DFT results

[r2SCAN+rVV10] tricarbonyl(1,3-cyclohexadiene)ruthenium adsorbed on amorphous SiO2 with 4.1 F per nm², coverage 0.69 per nm², intact (remark: one small patch, and a learned potential made the glass; the surface is metastable, as it has a lower form): adsorbate net charge from Bader analysis = 0.02 e, adsorption-induced vacuum level shift = -0.15 eV
[rev-vdW-DF2] acac adsorbed on Al-terminated θ-CuAl2(001), acac: acetylacetonate (remark: the surface itself rearranges): q_ads (Bader) = -2.49 e, change in work function due to adsorption of one adsorbate per 1.46 nm² = -0.41 eV, upper end of the adsorbate's harmonic vibrational spectrum = 3045 1/cm
[r2SCAN+rVV10] SiH3(NiPr2) on p(2×2)-O/Ru(0001), 0.25 ML O in hcp hollows, coverage 0.99 per nm², intact (remark: at best metastable, as a reacted form is lower in r2SCAN+rVV10): adsorbate net charge from Bader analysis = 0.16 e, adsorbate-induced work function change = -1.05 eV
[r2SCAN+rVV10] TiCl4 adsorbed on TiN(111), with a full layer of O in the places of the next N, and H on one O in three, coverage 1.08 per nm², intact (remark: an idealized termination): adsorbate net charge from Bader analysis = -0.18 e, adsorbate-induced work function change = 2.11 eV
[rev-vdW-DF2] CH3CH2CH2CH2 adsorbed on Si-terminated hexagonal MoSi2(10-11): q_ads (Bader) = -0.61 e, change in work function due to adsorption of one adsorbate per 1.07 nm² = -0.46 eV, upper end of the adsorbate's harmonic vibrational spectrum = 3004 1/cm
[rev-vdW-DF2] CH3CH(CH3)NC(CH3)N adsorbed on CoAl(110) exposing both Al and Co atoms: q_ads (Bader) = -1.32 e, change in work function due to adsorption of one adsorbate per 0.91 nm² = -1.17 eV, upper end of the adsorbate's harmonic vibrational spectrum = 3041 1/cm
[rev-vdW-DF2] CN adsorbed on NiAl(110) exposing both Al and Ni atoms: q_ads (Bader) = -1.39 e, change in work function due to adsorption of one adsorbate per 0.94 nm² = 0.00 eV, upper end of the adsorbate's harmonic vibrational spectrum = 1654 1/cm
[rev-vdW-DF2] SiHN(C(CH3)(NCH(CH3)2))(CH(CH3)2) adsorbed on Ni/Si-terminated NiSi(010) (axes b < a < c): q_ads (Bader) = -0.90 e, change in work function due to adsorption of one adsorbate per 1.73 nm² = -0.83 eV, upper end of the adsorbate's harmonic vibrational spectrum = 3031 1/cm
[r2SCAN+rVV10] BuOH adsorbed on β-Si3N4(0001) with 6.0 NH2 and 6.0 NH per nm², coverage 0.67 per nm², intact: adsorbate net charge from Bader analysis = -0.05 e, adsorption-induced vacuum level shift = 0.19 eV
[r2SCAN+rVV10] Hf(NEt2)4 adsorbed on bare W(110), coverage 0.67 per nm², intact: adsorbate net charge from Bader analysis = -0.44 e, adsorbate-induced work function change = -1.92 eV
[r2SCAN+rVV10] GaMe3 adsorbed on bare monoclinic HfO2(001), coverage 0.95 per nm², intact (remark: the surface is metastable, as it has a lower form): adsorbate net charge from Bader analysis = 0.02 e, adsorption-induced vacuum level shift = -0.29 eV
[rev-vdW-DF2] atomic Mo adsorbed on Mo(110) precovered with 7.1 C per nm², 1.12 nm² cell (remark: the surface itself rearranges; the layer rearranges into a lower form than its reference; the layer has a lower arrangement that the search missed; the search may have missed a lower arrangement of the layer; may include a further rebuilding of the surface): q_ads (Bader) = 0.96 e, change in work function due to adsorption = -0.06 eV, upper end of the adsorbate's harmonic vibrational spectrum = 251 1/cm
[r2SCAN+rVV10] COS adsorbed on fluorinated α-Al2O3(0001), with 15.3 bridging F per nm², coverage 0.73 per nm², intact: adsorbate net charge from Bader analysis = 0.01 e, adsorption-induced vacuum level shift = -0.04 eV
[rev-vdW-DF2] CH2C(C)CH adsorbed on Al-terminated RuAl(100) precovered with 1.9 tmm per nm², 1.07 nm² cell, tmm: trimethylenemethane: q_ads (Bader) = -3.01 e, change in work function due to adsorption = 0.24 eV, upper end of the adsorbate's harmonic vibrational spectrum = 3068 1/cm
[r2SCAN+rVV10] adsorbed SiH3(NiPr2) on bare Cu(111), coverage 1.14 per nm², intact (remark: at best metastable, as a reacted form is lower in r2SCAN+rVV10): adsorbate net charge from Bader analysis = -0.07 e, adsorbate-induced work function change = -1.18 eV
[rev-vdW-DF2] RhCl(PF3) on Rh(111) with 4.0 preadsorbed I atoms per nm², 1.01 nm² cell: q_ads (Bader) = -0.40 e, change in work function due to adsorption = 0.65 eV, upper end of the adsorbate's harmonic vibrational spectrum = 799 1/cm